DFT results

* Zr2Fe3Si4 in Cmce, no. 64: r2SCAN meta-GGA Fe–Si nearest-neighbor distance 2.32 Å, Zr–Si nearest-neighbor distance 2.78 Å